First-principles data

Task: estimate the r²SCAN result for WAlO$_{4}$ (space group Cmmm) (uniaxial strain ε = -3% along [001]).
Answer: calculated band gap 0.00 eV

Task: estimate the r²SCAN result for Cu$_{6}$InAl (space group P-6m2).
Answer: e-ph resistivity at 300 K (I ∥ ab) 5.733 μΩ·cm, c-axis resistivity due to electron-phonon scattering at 300 K 3.990 μΩ·cm, dimensionless electron–phonon coupling λ$_{el}$-ph 0.291 and mean free path of electrons at 300 K 17.45 nm